Computed values

Compound, Symmetry, System, Functional, Remark, Result
amorphous SiCN:H dielectric whose H atomic fraction is 39% (represented by Si36N22C28H54), -, "one H2O molecule, in the limiting constriction of one cell, whose centre lies 2.03 Å from the nearest atom of the undistorted network, shortest contact 1.46 Å for H···H", r²SCAN on r²SCAN+rVV10 geometries, "not checked against measurements; the glass is a bond-switching model; for the intact gas, which may also react with the glass", "bottleneck energy of the easiest permeation path through the glass, relative to the permeant in vacuum -0.02 eV; migration barrier from the lowest-energy site to the highest saddle point on the most favorable path through the glass 0.39 eV"
elementary step CH3C(C)NC(CH3)NC(CH2)CH2* + * → CH3C(N)NC(CH2)CH2* + CH3CC* on Cu(111), -, -, rev-vdW-DF2, -, "r(C···N) of the scissile bond in the transition structure 2.12 Å; ν‡ (magnitude of the imaginary frequency, fixed slab) 277 cm-1; q_Bader(ads) at the TS -1.40 e; change in forward activation energy on including zero-point energy -0.08 eV"
polar orthorhombic (Pca21) ZrO2 with Y on 6.25% of the cation sites and compensating vacancies on 1.56% of the O sites, -, "biaxially strained (-1%) (111) film, single Zr30Y2O63 SQS, coherent polarization reversal, O-crossing path through Pbcm (cation planes traversed)", HSE06 on r²SCAN+rVV10 geometries, not checked against measurements, ferroelectric switching energy barrier 159.2 meV per formula unit
TiSi2, "Fddd, #70", "randomly located oxygen interstitial defects (O_i), defect-to-lattice-site ratio 2.9:100", LDA on PBEsol geometries, the interstitials may not be on their most stable site, density of states at the Fermi level 0.35 states/(eV atom)
amorphous In-Ga oxide (In:Ga = 1:1), -, "O atom (bonded to 1 In and 2 Ga; 3.14 Å from the defect) at an O vacancy (charge 0; the missing O was bonded to 2 In and 1 Ga; nearest metals In at 1.8 Å, In at 2.3 Å, Ga at 3.0 Å, Ga at 3.1 Å and Ga at 3.3 Å)", r2SCAN meta-GGA, not checked against measurements; a learned potential made the glass; with the core hole its sign may differ, O 1s BE shift (initial state only) vs. mean O BE of the defect-free film -0.50 eV; initial-state ΔBE(O 1s) vs. the same atom without the defect -0.01 eV
amorphous InGaZnO4 (cooled at 270 K/ps), -, "O atom (neighbours Zn at 1.93 Å (which has 4 O), Zn at 1.97 Å (3 O), In at 2.01 Å (4 O); 2.52 Å from the defect) at an O vacancy holding one H (charge -1; as H on metal; the missing O was bonded to 2 In, 1 Ga and 1 Zn; nearest metals Zn at 1.8 Å, In at 1.8 Å, Ga at 1.9 Å, In at 2.7 Å and Ga at 3.3 Å)", r2SCAN meta-GGA, "not checked against measurements; a learned potential made the glass; it may ionize in a larger cell; metals trap two of the electrons, and in HSE06 such forms are almost never as stable as charge +1; includes a lasting rearrangement of the glass; without the cell's charged background, about 0.2 eV higher per unit of positive charge; with the core hole its sign may differ", O 1s BE shift (initial state only) vs. mean O BE of the defect-free film -0.24 eV; initial-state ΔBE(O 1s) vs. the same atom without the defect -0.81 eV
SiH(SiH3)2-OH in an aqueous medium, -, prior to attack on the bond marked by the dash, ωB97M-V/SMD//B3LYP-D4, -, "Si-O WBO (bond to leaving group) 0.74; intrinsic atomic orbital (IAO) charge on the Si center 0.70 e; IAO charge on the leaving O -0.91 e; ε_HOMO -9.280 eV; LUMO energy level (E_LUMO, potentially a diffuse state) 0.769 eV"
CH3(ads) → CH2(ads) + H(ads) on CoSi(100) with mixed Co/Si termination, -, -, r²SCAN+rVV10//rev-vdW-DF2, not checked against measurements; the slab's lower magnetic state isn't used, energy of reaction with all species adsorbed separately 0.53 eV